* clean rutile TiO2 (110) surface, ordered monolayer of the carboxylic acid C12H25NO2 (R-COOH → RCOO* + H*, R = 11-aminoundecyl, H* on a surface anion), 5.23 molecules per nm², 2 per cell: rev-vdW-DF2 (remark: not checked against measurements; sensitive to the slab's thickness; not every molecule is bonded to the surface; protons moved, so the layer isn't quite the equation's product) reaction energy per molecule relative to the uncoated surface and gas-phase molecules (negative = favorable) -2.31 eV, reaction energy per unit area relative to the uncoated surface and gas-phase molecules (negative = favorable) -12.1 eV/nm²
* pristine (010) surface of β-Ga2O3, ordered monolayer of the carboxylic acid C9H18O2 (R-COOH → RCOO* + H*, R = octyl, H* on a surface anion), 2.91 molecules per nm², 2 per cell: BEEF-vdW on rev-vdW-DF2 geometries (remark: not checked against measurements; the uncoated surface has a lower, rebuilt form) reaction energy per molecule relative to the uncoated surface and gas-phase molecules (negative = favorable) -2.71 eV
* bare Pt(111) surface, ordered monolayer of the carboxylic acid C9H18O2 (R-COOH → RCOO* + ½ H2, R = octyl), 3.75 molecules per nm², 1 per cell: optB88-vdW on rev-vdW-DF2 geometries (remark: not checked against measurements) reaction energy per molecule relative to the uncoated surface and gas-phase molecules (negative = favorable) -1.11 eV
* bare Al(111) surface, ordered monolayer of the alcohol C8H18O (R-OH → RO* + ½ H2, R = octyl), 3.63 molecules per nm², 1 per cell: BEEF-vdW on rev-vdW-DF2 geometries (remark: not checked against measurements; a thicker slab binds a little more weakly) reaction energy per molecule relative to the uncoated surface and gas-phase molecules (negative = favorable) -1.53 eV
* bare Ir(111) surface, ordered monolayer of the carboxylic acid C12H24O3 (R-COOH → RCOO* + ½ H2, R = 11-hydroxyundecyl), 3.93 molecules per nm², 1 per cell: BEEF-vdW on rev-vdW-DF2 geometries (remark: not checked against measurements; a thicker slab probably binds a little more strongly) reaction energy per molecule relative to the uncoated surface and gas-phase molecules (negative = favorable) -1.13 eV
* bare α-Al2O3(1-102), ordered monolayer of the sulfonic acid C4H10O3S (R-SO3H → RSO3* + H*, R = butyl, H* on a surface anion), 2.74 molecules per nm², 2 per cell: r2SCAN+rVV10 on rev-vdW-DF2 geometries (remark: not checked against measurements) reaction energy per molecule relative to the uncoated surface and gas-phase molecules (negative = favorable) -3.92 eV
* clean rutile SnO2 (110) surface, ordered monolayer of the thiol C12H10S (R-SH → RS* + H*, R = biphenyl-4-yl, H* on a surface anion), 3.11 molecules per nm², 2 per cell: BEEF-vdW on rev-vdW-DF2 geometries (remark: not checked against measurements; sensitive to the slab's thickness) reaction energy per molecule relative to the uncoated surface and gas-phase molecules (negative = favorable) -1.84 eV
* bare Ni(111) surface, ordered monolayer of the thiol C6HF5S (R-SH → RS* + ½ H2, R = pentafluorophenyl), 2.75 molecules per nm², 1 per cell: r2SCAN+rVV10 on rev-vdW-DF2 geometries (remark: not checked against measurements; a lower structure may have been missed) reaction energy per molecule relative to the uncoated surface and gas-phase molecules (negative = favorable) -2.17 eV
* bare rutile GeO2(110), ordered monolayer of the sulfonic acid C18H38O3S (R-SO3H → RSO3* + H*, R = octadecyl, H* on a surface anion), 4.2 molecules per nm², 3 per cell: r2SCAN+rVV10 on rev-vdW-DF2 geometries (remark: not checked against measurements; sensitive to the slab's thickness; not every molecule is bonded to the surface; protons moved, so the layer isn't quite the equation's product) reaction energy per molecule relative to the uncoated surface and gas-phase molecules (negative = favorable) -3.56 eV
* H-terminated Si(110) (one H per surface Si atom), ordered monolayer of the alkyne C12H5F17 (Si-H* + R-C≡CH → Si-CH=CHR*, R = 1H,1H,2H,2H-perfluorodecyl), 2.39 molecules per nm², 1 per cell: BEEF-vdW on rev-vdW-DF2 geometries (remark: not checked against measurements) reaction energy per molecule relative to the uncoated surface and gas-phase molecules (negative = favorable) -2.70 eV
* unmodified RuAl (110) surface, ordered monolayer of the phosphonic acid C7H9O3P (R-PO(OH)2 → RPO3H* + ½ H2, R = benzyl), 3.99 molecules per nm², 2 per cell: rev-vdW-DF2 (remark: not checked against measurements; r2SCAN+rVV10's magnetism here may be an artefact) reaction energy per molecule relative to the uncoated surface and gas-phase molecules (negative = favorable) -2.31 eV, reaction energy per unit area relative to the uncoated surface and gas-phase molecules (negative = favorable) -9.2 eV/nm², work function of the surface without the monolayer 4.95 eV
* bare W(110), ordered monolayer of the phosphonic acid C11H26NO3P (R-PO(OH)2 → RPO3H* + ½ H2, R = 11-aminoundecyl), 3.54 molecules per nm², 1 per cell: r2SCAN+rVV10 on rev-vdW-DF2 geometries (remark: not checked against measurements) reaction energy per molecule relative to the uncoated surface and gas-phase molecules (negative = favorable) -3.83 eV, work function of the surface without the monolayer 5.02 eV
* bare AlN(10-10), ordered monolayer of the amine C12H27N (R-NH2 → RNH2*, R = dodecyl), 4.32 molecules per nm², 2 per cell: rev-vdW-DF2 (remark: not checked against measurements; protons moved, so the layer isn't quite the equation's product) reaction energy per molecule relative to the uncoated surface and gas-phase molecules (negative = favorable) -3.29 eV, reaction energy per unit area relative to the uncoated surface and gas-phase molecules (negative = favorable) -14.2 eV/nm²
* bare Au(111) surface, ordered monolayer of the carboxylic acid C13H23F3O2 (R-COOH → RCOO* + ½ H2, R = 12,12,12-trifluorododecyl), 4.58 molecules per nm², 1 per cell: BEEF-vdW on rev-vdW-DF2 geometries (remark: not checked against measurements; without the herringbone reconstruction) reaction energy per molecule relative to the uncoated surface and gas-phase molecules (negative = favorable) -0.32 eV, work function of the surface without the monolayer 5.34 eV
* pristine (001) facet of monoclinic-phase HfO2, ordered monolayer of the phosphonic acid C6H2F5O3P (R-PO(OH)2 → RPO3H* + H*, R = pentafluorophenyl, H* on a surface anion), 2.53 molecules per nm², 2 per cell: r2SCAN+rVV10 on rev-vdW-DF2 geometries (remark: not checked against measurements; the surface may rebuild to a lower form; protons moved, so the layer isn't quite the equation's product; includes a rearrangement of the surface) reaction energy per molecule relative to the uncoated surface and gas-phase molecules (negative = favorable) -4.73 eV
* unmodified NiAl (110) surface, ordered monolayer of the thiol C18H38S (R-SH → RS* + ½ H2, R = octadecyl), 4.33 molecules per nm², 1 per cell: BEEF-vdW on rev-vdW-DF2 geometries (remark: not checked against measurements) reaction energy per molecule relative to the uncoated surface and gas-phase molecules (negative = favorable) -2.01 eV, work function of the surface without the monolayer 4.93 eV